Calculated properties

When (O₂)_i in low-density a-InGaZnO₄ (ρ = 5.24 g cm⁻³) (at a site beside a void where it rests at charge 0 as a triplet O2 molecule, with O bonded to no metal, and O bonded to no metal) is calculated with DFT (r2SCAN) (remark: a learned potential made the glass; not checked against measurements, and a related check on crystals missed; one site in one model; includes a lasting rearrangement of the glass; in a larger cell the conduction band may take its electrons), the effective correlation energy U_eff is 0.40 eV.